When Zn5SnS6 in P3m1, No. 156 is calculated with GGA-PBE (remark: doubtful: it includes the strain energy of another functional's geometry), the ΔH_f is -0.70 eV atom⁻¹.
We ran r²SCAN on Cr2B in I4/mcm and found that its ΔH_f is -0.19 eV atom⁻¹.
We ran GGA-PBE on TaScO4 in I-4m2, No. 119 and found that its ΔH_f is -3.20 eV atom⁻¹.
When ordered Ba0.5Ca0.5O in P4/mmm, No. 123 is calculated with GGA-PBE, the ΔH_f is -2.53 eV atom⁻¹.
When NbTaCN in Amm2, No. 38 (relaxed from Pm) is calculated with GGA-PBEsol, the ΔH_f is -0.92 eV atom⁻¹.
We ran LDA on InScY2N4 in R-3m, No. 166 and found that its ΔH_f is -1.56 eV atom⁻¹.
We ran PBE+U on Y2EuS4 in I-42d, No. 122 and found that its ΔH_f is -2.36 eV atom⁻¹.
We ran GGA-PBE on EuCaHfTiO6 in F-43m and found that its ΔH_f is -3.20 eV atom⁻¹.
We ran MACE-MPA-0+D3(BJ) (machine-learned potential) on MgGa2O4 in R3m and found that its ΔH_f is -2.36 eV atom⁻¹.
When VInSr2S6 in Pmm2, No. 25 is calculated with PET-OMAD-S (machine-learned potential), the ΔH_f is -1.18 eV atom⁻¹.
We ran RPBE on AuCu6 in R-3m and found that its ΔH_f is 0.06 eV atom⁻¹.
When HfZr2TiN4 in P2/m is calculated with GGA-PBEsol, the ΔH_f is -1.94 eV atom⁻¹.
We ran LDA on NiPt2Fe in P4/mmm, No. 123 (remark: doubtful: it includes the strain energy of another functional's geometry) and found that its ΔH_f is -0.12 eV atom⁻¹.
We ran r²SCAN on CaLaRu2O6 in Fm-3m and found that its ΔH_f is -2.10 eV atom⁻¹.
When SnZn5 in R32, No. 155 is calculated with GGA-PBE, the ΔH_f is 0.09 eV atom⁻¹.
We ran GGA-PBE on SnZrPb2O6 in Pmm2, No. 25 and found that its ΔH_f is -1.94 eV atom⁻¹.
When CoCuAl2 in P4/mmm is calculated with MACE-MPA-0 (machine-learned potential), the ΔH_f is -0.40 eV atom⁻¹.
When PdPtTi2Si4 in Pm, No. 6 is calculated with optB88-vdW (remark: doubtful: it includes the strain energy of another functional's geometry), the ΔH_f is -0.42 eV atom⁻¹.
We ran PBE+U on V2SnLiF9 in C2/c, No. 15 and found that its ΔH_f is -3.04 eV atom⁻¹.
When Fe3Pt2Co3 in P-4m2 is calculated with GGA-PBE, the ΔH_f is -0.10 eV atom⁻¹.
We ran PET-OMat-S (machine-learned potential) on AlIn2As2Sb in Imm2, No. 44 and found that its ΔH_f is -0.22 eV atom⁻¹.
We ran GGA-PBE on ordered TlCl0.5Br0.5 in Fd-3m, No. 227 (remark: doubtful: it includes the strain energy of another functional's geometry) and found that its ΔH_f is -0.98 eV atom⁻¹.
When Ge2ScGaS5 in P3m1, No. 156 is calculated with LDA (remark: doubtful: it includes the strain energy of another functional's geometry), the ΔH_f is -0.88 eV atom⁻¹.
We ran vdW-DF2 on Al3InPSbAs2 in Amm2, No. 38 (remark: doubtful: it includes the strain energy of another functional's geometry) and found that its ΔH_f is -0.45 eV atom⁻¹.